First-principles data

Compound; System; Functional; Remark; Core-level Ru 3d5/2 binding energy (from the Fermi level, calibrated to one measured line) [eV]; Core-level Ru 3d5/2 binding-energy shift (relative to the substrate's own line) [eV]
Ru(0001)-p(2×2)-O (θ = 1/4, hcp sites); "surface Ru atom (bonded to O and 9 Ru, and to 2 C of the adsorbate; 0.9 Å below the adsorbate-free surface's top heavy atom) beside intact adsorbed CoCp(CO)2, adsorption density 0.99 nm⁻²"; RPBE ΔSCF on r2SCAN+rVV10 geometries; its lab check passed, but had no case like this; 280.19; 0.20